First-principles data

r2SCAN+rVV10 predicts that the removal of one surface atom as GeH2(g) on initially bare Si0.5Ge0.5(100)-p(2×2) with buckled dimers after adsorption of 8.2 H per nm² (1.23 nm² slab cell) (remark: not checked against measurements; a rebuilt layer, which a real surface needn't reach; an upper bound; one random arrangement of the alloy) has a removal energy (at the easiest site found, with any ligands taken from the surface) of 4.14 eV.

TASK gives a regular Si atom (as a self-trapping site) near the interface of SiO2 on the polar faces of 4H-SiC (SiO2/4H-SiC interface #1 (Si-face, (0001)), 1.4 Å on the amorphous SiO2 side, bonded to 4 O) (remark: one site in one model; shallow levels aren't counted) a stable charge across the gap of 4H-SiC of 0.00 e.

DFT-HSE06 gives monoclinic P21/c HfO2 with 18.8% cation-site Pr doping and 4.69% of O sites vacant for charge compensation (zero pressure, one Hf26Pr6O61 SQS) (remark: not checked against measurements) a mean optical permittivity of 4.15.

harmonic transition-state theory on optB88-vdW//rev-vdW-DF2 gives the dissociation of adsorbed HCOOH into adsorbed HCOO and H on CH2CHCH2-precovered Ru(0001) (2.9 CH2CHCH2 per nm²) (slab cell with a surface area of 1.02 nm²) (remark: the same calculation in rev-vdW-DF2 missed its lab check on clean surfaces' barriers) a log10 of the backward rate constant in s⁻¹ (300 °C, per site at unit coverages) of 2.2.